Computed values

With HSE, we obtain for Sn on P's site in In4AsP3 (P-43m) (an ordered alloy) (remark: not checked against measurements) a ZPL of the conduction-band-to-defect transition (initial charge state 0) of 0.67 eV.

With rev-vdW-DF2, we obtain for an ordered monolayer of the carboxylic acid C13H10O2 (R-COOH → RCOO* + H*, R = biphenyl-4-yl, H* on a surface anion) on clean anatase TiO2(101) surface (5.17 molecules per nm², 2 per cell) (remark: protons moved, so the layer isn't quite the equation's product) a number of adsorbate–surface bonds averaged over the molecules of 1 per molecule and a mean d(O_mol–Ti_surf) of 2.09 Å.

With scalar-relativistic CCSD(T), we obtain for a pair of neutral He and Pt atoms in vacuum (lowest electronic state found, relative to the separate atoms) (remark: not checked against measurements) an interaction energy at a separation of 0.35 Å of 700.5 eV, an interaction energy at a separation of 0.4 Å of 492.6 eV, an interaction energy at a separation of 0.45 Å of 352.3 eV and an interaction energy at a separation of 0.5 Å of 255.7 eV.

With transition-state theory on optB88-vdW//r2SCAN+rVV10, we obtain for the reaction Hf(NMe2)4 → HfC8H24N4(H)* (in which the surface's O-H bond parts, with what it took from the surface in brackets; Hf(NMe2)4 = tetrakis(dimethylamido)hafnium) at a full inhibitor layer of acetylacetone (enol) (bound by Hacac + OH* → C5H7O2* + H2O; 3.3 per nm²) on amorphous HfO2 with 6.7×10¹⁴ OH/cm² (1.19 nm² cell, gas at 10 Pa) (remark: not checked against measurements; one patch of a glass that a learned potential made; with estimated vibrations) an Arrhenius activation energy of the reaction from the adsorbed state at 250 °C of 1.07 eV, a log10 of the surface reaction rate constant relative to the adsorbed state, k in s⁻¹, T = 250 °C of -1.5, a log10(k_rev/s⁻¹) at 250 °C of 7.7 and a base-10 logarithm of the per-site forward rate in s⁻¹ at 250 °C, assuming no reverse reaction of -8.0.

Calculations on the etch step (*O)2SiF2 + CHF3(g) → (*O)SiF3 + *OCHF2 (CHF3 breaking the Si-O back bond) on non-crystalline SiO2 bearing 4.1 fluorine atoms per nm² (at the Si that starts bonded to F at 1.56, F at 1.58, O at 1.60 and O at 1.61 Å, whose 1.61 Å bond breaks, 1.45 nm² cell) with HSE06-D3(BJ)//r2SCAN+rVV10 with a CCSD(T) cluster correction (remark: r2SCAN+rVV10 missed its lab check on barriers; one patch of a glass that a learned potential made; one site of one small amorphous model; the surface is metastable, as it has a lower form) yield an activation energy from the adsorbed state of 2.82 eV, a barrier height relative to the separated reactants of 2.54 eV, a backward activation energy Ea,b of 2.67 eV and an overall barrier height (largest energy of any state relative to any preceding state) of 2.82 eV.

Calculations on the dissociation of adsorbed MoO(OH)Br2 into adsorbed MoO2Br2 and H on Mo(111) with RPBE//rev-vdW-DF2 (remark: only an estimate, as no saddle converged) yield an Ea from the adsorbed reactant of 0.56 eV.

Calculations on the Si recoil in Si3N4 (β-Si3N4 structure, bonded to 4 N, 182-atom cell at 0 K, kicked along [0.18 -0.36 0.18 -1], 49° from pointing at a bonded neighbour, on a line that passes 0.8 Å from the Si atom 4.1 Å ahead, one trajectory after a recoil of 67.5 eV) with r2SCAN molecular dynamics yield an elapsed time t at peak PE of 69.8 fs, a distance of the primary knock-on atom (PKA) from its initial position when the potential energy is highest of 3.96 Å, a minimum N–N distance reached in the cell of 1.80 Å, a minimum N–Si distance reached in the cell of 1.25 Å and a minimum Si–Si distance reached in the cell of 1.45 Å.

Calculations on antipolar Pbca-ZrO2 with 4.69% O-site vacancies that are not charge-compensated (stress-free, Zr32O61 cell) with GGA-PBEsol (remark: not checked against measurements) yield a total energy relative to the ferroelectric orthorhombic phase (Pca21) of -15.9 meV per formula unit.

With rev-vdW-DF2//r2SCAN+rVV10, we obtain for the reaction ZrCl4 → ZrCl3* + Cl* at a full inhibitor layer of (dimethylamino)trimethylsilane (bound by SiMe3(NMe2) → SiC5H14N* + ½ H2; 2.0 per nm²) on pristine W(110) (1.48 nm² cell) (remark: not checked against measurements; the inhibitors move aside, over an unknown barrier) a reaction energy to the adsorbed products, relative to the separated reactants of -1.95 eV.

With rev-vdW-DF2, we obtain for Rh(C2H4)F5(ads) → RhF5(ads) + C2H4(ads) on Rh(111) (remark: this method puts whole depositions too far uphill) a ΔE of reaction with adsorbates at infinite separation of -0.47 eV.

Calculations on the reaction Si-Si + HF → Si-F + H-Si of one molecule with one Si-Si bond in amorphous SiOₓ with x = 1.5 (modelled as Si44O66) (at the bond with the lowest transition state found) with r2SCAN on r2SCAN+rVV10 geometries (remark: barely checked against measurements; the glass is a bond-switching model; probably about 0.2 eV too low, to judge by coupled cluster on molecules) yield an activation barrier ΔE‡ referenced to the molecule's most stable precursor state at the bond of 0.98 eV.

With r²SCAN, we obtain for an In atom (bonded to 6 O; 2.44 Å from the defect) at interstitial H (charge +1; as a hydroxyl; nearest metals In at 2.4 Å, In at 2.4 Å, In at 2.8 Å, In at 2.9 Å and In at 3.3 Å) in non-crystalline In2O3 (remark: such values missed their lab check, which had only other elements; a learned potential made the glass) a ¹¹⁵In C_Q of -103 MHz and an electric-field-gradient (EFG) asymmetry η of 0.52.